When Nb₅Cu [Cmmm] is calculated with DFT-HSE06, the lowest optical phonon at the zone centre (negative if imaginary) is 109.8 cm⁻¹.
When W₃In [Pm3̄n] is calculated with MS-PBEl, the energy of formation is 0.40 eV per atom.
We ran N12 on FrCs₃I₄ [Cmmm] and found that its bulk modulus is 8 GPa.
We ran DFT-HSE06 on Mn₂P [P4/nmm] (remark: not the ground state; doubtful) and found that its bulk modulus is 71 GPa.
We ran optPBE-vdW on TaNbWMo [I4/mmm] ((001) biaxial strain, ε = -1.5%) and found that its volume is 16.7 Å³ per atom.
When Mg₂AuRh [Fm3̄m] is calculated with DFT-r2SCAN, the energy of formation is -0.56 eV per atom.
When NiSn [P6₃/mmc] (at the lattice parameters of PtSn) is calculated with HISS (remark: without LO-TO splitting), the top optical phonon is 165 cm⁻¹.
When ZnTiO3 [P-1] (-1% biaxial strain in the (001) plane) is calculated with DFT-r2SCAN, the lowest optical phonon at the zone centre (negative if imaginary) is 96.47 cm⁻¹, the mean electronic relative permittivity is 3.751 and the long-wavelength refractive index (mean over directions) is 1.937.
We ran DFT-HSE06 on HgInBr [F4̄3m] and found that its density is 5.924 g/cm³, its mean distance to the nearest neighbour is 3.301 Å, its lattice constant a is 7.624 Å and its mean distance from the Br site to its 4 nearest neighbours is 3.301 Å.
When Pb2CuAuO4 [P4/mmm] (on the lattice of Ba2CuAuO4) is calculated with DFT-PBEsol (remark: without LO-TO splitting), the top optical phonon is 602 cm⁻¹.
When AuPd₂Zn [I4/mmm] is calculated with DFT-PBEsol, the bulk modulus is 176 GPa.
When stannite Cu2ZnSiTe4 [I-42m] (+1.5% uniaxial strain along [110], other dimensions held) is calculated with DFT-r2SCAN, the calculated band gap is 0.37 eV. Experiment gives unstrained Cu2ZnSiTe4 (stannite, I-42m) a band gap of 1.47 eV (300 K, direct).
When YScIn [P4/nmm] is calculated with PET-OMAD-S (machine-learned potential), the energy of formation is -0.38 eV per atom.
When NiAs-type MgO is calculated with mBJ, the calculated band gap is 6.54 eV. Measurements on MgO (Fm-3m) find a band gap of 7.83 eV.
We ran r2SCAN+D3(BJ) on Mg₃Zn₃HfO₈ [C2/m] and found that its lowest optical phonon at the zone centre (negative if imaginary) is 62.48 cm⁻¹, its mean electronic relative permittivity is 3.786 and its long-wavelength refractive index (mean over directions) is 1.946.
When AgGaTe2 [P3m1] (on the lattice of InGaTe2) is calculated with rVV10, the lowest optical phonon at the zone centre (negative if imaginary) is -37.46 cm⁻¹.
When BaMgRh₂N₂ [P4/mmm] is calculated with PET-OMAD-S (machine-learned potential) (remark: without LO-TO splitting), the top optical phonon is 814 cm⁻¹.
When Rh₂CuTi₃ [Cmmm] is calculated with PET-OMat-S (machine-learned potential) (remark: without LO-TO splitting), the top optical phonon is 252 cm⁻¹.
When YAgTe₂ [C2/m] is calculated with PET-OMAD-S (machine-learned potential), the volume is 27.3 Å³ per atom.
We ran PET-OMat-S (machine-learned potential) on TiRuGa [Imma] and found that its energy of formation is -0.36 eV per atom.
We ran DFT-PBEsol on Li₂Nb₂Se₃S [P3m1] (remark: doubtful) and found that its mean electronic relative permittivity is 12.96 and its long-wavelength refractive index (mean over directions) is 3.600.
We ran DFT (LDA) on AgAs [P-3m1] and found that its density of states within about 0.2 eV of the Fermi level is 0.399 states/eV per atom and its mean Fermi velocity is 7.073 10⁵ m/s.
We ran PBEsol+DMFT on Mg₃Nb₂ [R3̄m] and found that its largest lasting moment of a d shell in the paramagnet is 0.201 μB, its largest instantaneous moment of a d shell is 1.787 μB and its mass enhancement of the quasiparticles is 1.129.
We ran r2SCAN+D4 on In₈P₇As [P3m1] and found that its volume is 25.8 Å³ per atom.